First-principles data

crystal	space group	functional	result
rutile HfO2	P42/mnm	PET-OMAD-S (machine-learned potential)	C11 184.0 GPa; C12 264.1 GPa; C13 147.6 GPa; C33 462.8 GPa; C44 99.80 GPa; ω_max(Γ) of the simulation cell 772.3 cm-1
NbAu₇	Im3̄m	PET-OMAD-S (machine-learned potential)	C11 164.2 GPa; C12 173.1 GPa; C44 48.69 GPa; ω_max(Γ) of the simulation cell 165.8 cm-1